Simulation summary

Task: estimate the LAK on r2SCAN geometries result for an H atom (neighbours In at 1.95 Å (which has 4 O), In at 2.03 Å (6 O); nearest O at 2.60 and 2.66 Å) at an O vacancy holding one H (charge 0; as H on metal; the missing O was bonded to 3 In and 1 Zn; nearest metals In at 1.8 Å, Zn at 2.1 Å, In at 2.2 Å, In at 2.4 Å and Ga at 3.3 Å) in amorphous In-Ga-Zn oxide (In:Ga:Zn = 2:1:1) (remark: a learned potential made the glass; it may ionize in a larger cell; this form is never the stable one in HSE06).
Answer: s-projected atomic spin population (PAW sphere) 0.055 electrons